Calculated properties

crystal  symmetry  case  method  remark  result  experiment
hexagonal TiWS₂Te₂  P6̄m2  +2% uniaxial strain along [11-20]  HSEsol  doubtful: the cells may be in different spin or electronic states, so their differences needn't come from the stated change  net spin moment 0.00 μ_B/atom  -
monoclinic Ir-Cu compound Ir₂Cu₃  C2/m  -  DFT (LDA)  -  V/N 12.4 Å^3/atom  -
chalcopyrite zinc silicon diarsenide  -  at 2 GPa  DD-RSH-CAM  -  calculated energy gap 1.74 eV  ZnSiAs2 (chalcopyrite, I-42d) at ambient pressure: band gap = 1.7 eV (298 K)
orthorhombic Mg₃STe₂  Imm2  -  hybrid DFT (HSE06)  -  highest Γ-point phonon frequency of the simulation cell 325.0 cm-1  -